Simulation summary

Task: estimate the HSE06 hybrid DFT result for orthorhombic In3GaAs2Sb2 (Amm2).
Answer: formation energy -0.27 eV per atom

Task: estimate the HSEsol result for the (100) tetragonal HfPtNiZn surface (I-4m2) (5.9 Å thick).
Answer: density of states N(E) averaged over approximately E_F ± 0.2 eV 0.536 states/eV per atom

Task: estimate the PET-OMat-S (machine-learned potential) result for Cu6SbAsSe8 (Amm2).
Answer: formation energy -0.12 eV per atom

Task: estimate the DFT (PBEsol) result for a neutral O interstitial in LiLa2FeO6 (R-3) (40-atom cell, from the pure elements) (remark: not the ground state).
Answer: E_form 1.73 eV

Q: What does DFT-LDA give for Se on the P site (site 1 of 3) in hexagonal Ce2Fe12P7 (P-6) (1/14 substitution)?
A: The density of states N(E) averaged over approximately E_F ± 0.4 eV is 1.008 states/eV per atom, the spin polarization P close to the Fermi level is 1.29 %, the net spin magnetization integrated over the cell is 2.017 μB and the largest single-site spin moment (m_max) is 0.587 μB.

In experiments on Ta (bcc, Im-3m), the mean surface energy is 2.8 J/m².
Q: What does r2SCAN+D3(BJ)+SOC give for the (0001) surface of Ta (P63/mmc) (5.0 Å film)?
A: The surface energy per unit area is 4.03 J/m².

Q: What does r2SCAN meta-GGA give for a neutral Ca-on-Mg antisite in CaMg3Bi3 (R-3) (28-atom cell, from the pure elements) (remark: doubtful: it includes the strain energy of another functional's geometry)?
A: The E_form is -0.41 eV.

Q: What does BLYP give for a (10-10)-oriented film of Fe3Sn (around 9 Å in thickness)?
A: The electron work function is 4.02 eV.

Task: estimate the HSE06 hybrid DFT result for Nb substituting for Hf in HfTiTe4 (Imma) (1 in 4).
Answer: density of states N(E) averaged over approximately E_F ± 0.4 eV 0.319 states/eV per atom

Q: What does HISS give for the (11-20) rhombohedral Fe2CoNi surface (R3m) (3.7 Å thick)?
A: The total magnetic moment per atom is 2.25 μ_B/atom.

Task: estimate the HSE06 hybrid DFT result for a (11-20)-oriented film of K2CuCoH6 (thickness t ≈ 11 Å (ordered-cell indices), Cl substitution at the outermost H sites).
Answer: calculated band-gap energy 1.86 eV

Q: What does HISS give for trigonal BaSr2Ca4 (P3m1)?
A: The density of states N(E) averaged over approximately E_F ± 0.2 eV is 0.927 states/eV per atom.